Simulation summary

Within DD-RSH-CAM+SOC, tetragonal cesium rubidium telluride (Cs<sub>3</sub>RbTe<sub>2</sub>) (P-4m2) is found to have a calculated E<sub>g</sub> of 3.46 eV.
rhombohedral indium gallium antimonide (InGa<sub>5</sub>Sb<sub>6</sub>) (R3) (-2% biaxial strain in the (0001) plane) was studied in DFT (LDA), where its calculated E<sub>g</sub> equals 0.00 eV.
Within DFT-PBEsol, hexagonal Ta-Ni-Al compound Ta<sub>2</sub>NiAl<sub>3</sub> (P6<sub>3</sub>/mmc) is found to have a calculated E<sub>g</sub> of 0.00 eV.
Within DFT-HSE06, MgCdHg3S5 (R3m) (-3% biaxial strain in the (10-10) plane) is found to have a calculated E<sub>g</sub> of 1.05 eV.
AuRhF4 (Cmmm) (on the lattice of AgRhF4) was studied in HSE06+D3(BJ), where its calculated E<sub>g</sub> equals 1.74 eV.
triclinic Ag4 S5 Se3 Si2 Zn2 (P1) (+4.5% uniaxial strain along [100], other dimensions held) was studied in DFT-PBEsol, where its calculated E<sub>g</sub> equals 1.06 eV.
orthorhombic cesium rubidium telluride (CsRbTe<sub>2</sub>) (Pmc2<sub>1</sub>) was studied in DFT (LDA), where its calculated E<sub>g</sub> equals 0.82 eV.
Within r2SCAN0, tetragonal cesium calcium magnesium antimonide (Cs<sub>2</sub>CaMgSb<sub>2</sub>) (P-4m2) (on the lattice of Cs2CaMgBi2) is found to have a calculated E<sub>g</sub> of 2.50 eV.